First-principles data

Compound, Case, Theory, Remark, "Energy change from the stoichiometric interface (relative to F2 at 0 K, uncorrected) [eV per F added]"
short-circuited Ru(0001)/Pca2_1-ZrO2(111)/Ru(0001) heterostructure, "6 cation planes thick, hcp Ru strained to fit the film, abrupt single-domain model, polarization counted from cubic fluorite, with 1/2 F added for each outermost cation at its top interface, polarized toward the top interface", PBEsol on r²SCAN+rVV10 geometries, not checked against measurements; the film became distorted at an interface; includes any change in the interface's reconstruction, -3.39